DFT results

Within HSE06+D3(BJ), a Se vacancy with added H near the interface of amorphous HfO₂ on monolayer WSe₂ (defect depth 1.6 Å from interface 1, host monolayer WSe₂) (remark: one site in one model; its depth differs with its charge) is found to have a minimum bond length at the H atom (H–Hf bond), charge state -3 of 1.859 Å and an atomic charge of H in the intrinsic atomic orbital basis, charge state -3 of -0.36 e.
Within LDA, the P21/c monoclinic phase of Hf₀.₅Zr₀.₅O₂ with Sc dopants on 9.38% of cation sites and P co-dopants on 9.38% (fully relaxed, single Hf₁₃Zr₁₃Sc₃P₃O₆₄ SQS) (remark: not checked against measurements) is found to have a shortest pseudocubic lattice parameter of 5.096 Å, an intermediate pseudo-cubic cell parameter of 5.136 Å and a max(apc, bpc, cpc) of 5.293 Å.
Within transition-state theory with Eckart tunneling on r2SCAN-D4//ωB97X-D3(BJ), the gas-phase ligand exchange MoO2(acac)2 + BCl3 → MoO2(acac)Cl + BCl2OC(CH3)(CHC(CH3)(O)) (acac: acetylacetonate) (remark: not checked against measurements; part of the path wasn't followed, so the barrier may be higher) is found to have a log10 of the high-pressure-limit rate constant (cm³ molecule⁻¹ s⁻¹) at 100 °C of -20.5, a log10 of the high-pressure-limit rate constant (cm³ molecule⁻¹ s⁻¹) at 200 °C of -19.4, a log10 of the high-pressure-limit rate constant (cm³ molecule⁻¹ s⁻¹) at 300 °C of -18.7 and a log10 of the high-pressure-limit rate constant (cm³ molecule⁻¹ s⁻¹) at 400 °C of -18.2.
Within LAK on r2SCAN geometries, an O atom (bonded to 3 In; 3.35 Å from the defect) at interstitial H (charge +1; as a hydroxyl; nearest metals In at 2.5 Å, In at 2.6 Å, In at 2.6 Å, In at 3.0 Å and In at 3.4 Å) in In₂O₃ with an amorphous structure (remark: such values missed their lab check; a learned potential made the glass) is found to have an electric quadrupole coupling constant C_Q of the O-17 nucleus of 5.56 MHz.
Within harmonic transition-state theory on r2SCAN+rVV10//rev-vdW-DF2, the elementary step CF₂O* + * → CFO* + F* on Ir(100) (remark: the same calculation in rev-vdW-DF2 missed its lab check on barriers) is found to have a log10 k_fwd (s⁻¹) at 200 °C of 12.0, a log10 k_fwd (s⁻¹) at 300 °C of 12.0, a log10 k_fwd (s⁻¹) at 400 °C of 12.1, a log10(k_rev/s⁻¹) at 300 °C, per site at unit coverages of 2.9 and a log10 of the reactive sticking probability at 300 °C of 0.0.
The band of the rock of CH3 bonded to N (the 3rd highest in wavenumber of 4 such; one mode per cell) at the reacting site before the step NMe2* → MeN=CH2* + H* (earlier: NMe2 is adsorbed alone) on clean Mo(110) (lateral cell size 1.1 nm²) was studied in r2SCAN+rVV10 (remark: not checked against measurements), where its surface-normal component of the infrared intensity per cell equals 0.0 km/mol.
An O atom (neighbours Zn at 2.02 Å (which has 4 O), Zn at 2.04 Å (4 O), In at 2.12 Å (5 O), Zn at 2.21 Å (5 O); 2.69 Å from the defect) at an O vacancy (charge +2; the missing O was bonded to 2 In and 1 Zn; nearest metals Zn at 2.1 Å, In at 2.2 Å, In at 2.3 Å, In at 3.3 Å and Zn at 3.5 Å) in non-crystalline In–Ga–Zn oxide with [In]:[Ga]:[Zn] = 2:1:3 was studied in LAK with a full core hole on r2SCAN geometries (remark: such values missed their lab check; a learned potential made the glass), where its O K-edge absorption onset shift relative to the same atom without the defect equals -0.63 eV and its O K-edge XAS centroid shift vs. the same atom in the defect-free structure equals 0.55 eV.
Tc-doped 2H-MoTe₂ (P63/mmc) with 4.17% of Mo sites substituted (5.4×10²⁰ cm⁻³) (bulk vdW solid, neutral dopant array, undoped-host lattice parameters from r2SCAN+rVV10, site point group mm2, SOC off) was studied in TASK on r2SCAN+rVV10 geometries (remark: not checked against measurements; another form is close in energy, and other methods may prefer it), where its mag. moment/dopant equals 1 Bohr magnetons, its magnetisation projected onto the Tc atom equals 0.63 Bohr magnetons and its magnetic moment on the nearest neighbors of Tc equals -0.06 Bohr magnetons.
Within HSE06, the Be_Si-P_C associate in 4H-SiC in No. 186 (charge-state-specific ground-state geometry) (remark: not checked against measurements) is found to have a relaxation volume in charge state 0 of 7.8 Å^3, a slope of the defect formation energy versus biaxial strain in the (001) plane (tensile positive) for charge state 0 of -165 meV/%, a lowest slope of formation energy vs. tensile strain among defect orientations, uniaxial stress along [100], charge 0 of -119 meV/% and a dE_f/dε for uniaxial stress ∥ [100] (ε > 0 in tension, q = 0, max. over orientations) of -38 meV/%.
The O atom (of those within 4 Å) whose 1s level changes most at interstitial H (charge -1) in non-crystalline In–Ga–Zn oxide with [In]:[Ga]:[Zn] = 2:1:2 was studied in r2SCAN (remark: such values missed their lab check; a learned potential made the glass; some sites aren't minima in HSE06; some sites include a lasting rearrangement of the glass; most sites probably have a lower form), where its mean abs(C_Q) of ¹⁷O over 28 sites equals 3.88 MHz, its 28-site minimum of the magnitude of C_Q = eQV_zz/h for O-17 equals 1.98 MHz, its greatest magnitude of C_Q = e²qQ/h for ¹⁷O among 28 sites equals 5.91 MHz, its ¹⁷O NQCC (C_Q) magnitude scatter (1σ, N = 28 sites) equals 1.07 MHz, its mean magnitude of the ¹⁷O quadrupolar coupling constant C_Q over the 3 sites coordinated by 2 In and 2 Zn equals 3.27 MHz and its mean magnitude of the nuclear quadrupole coupling constant C_Q of ¹⁷O over the 4 sites bonded to 3 In equals 4.40 MHz.
Within r2SCAN, an isolated Co atom dissolved in a-SiOₓ of composition x = 1.5 (charge state q = +2, electron chemical potential at midgap, average over the cells' most stable sites) (remark: not checked against measurements; the glass is a bond-switching model) is found to have a solution energy with bulk cobalt as the reference state of 5.01 eV and an E_sol (ref. free Co atom) of 0.39 eV.
ZrSSe(Se-Zr-S)/ZrSe₂ on sliding AbC AcB → AbC BaC, ZrSSe on top and its atoms listed from the bottom (bottom-up stacking notation, uppercase anions, strained into a commensurate 1×1 cell) was studied in optB86b-vdW (remark: not checked against measurements), where its lattice parameter equals 3.735 Å, its change in the electrostatic potential step (top vacuum minus bottom vacuum) equals -183.3 mV and its out-of-plane 2D switchable polarisation (magnitude of ΔPz/2) equals 0.811 pC/m.